Simulation summary

## AuCuBa4O4Cl2 (C2/m, no. 12)
revTPSS results
remark: doubtful: it includes the strain energy of another functional's geometry
ΔH_mix relative to Ba2AuO2Cl (R-3m) and Ba2CuO2Cl (R-3m): 0.238 meV atom⁻¹